Computed values

Task: estimate the r2SCAN+rVV10 result for cubic Tl2RhBr6 (space group Fm-3m).
Answer: site-resolved magnetic moment (Rh) 0.47 μB and site-resolved magnetic moment (Br) 0.05 μB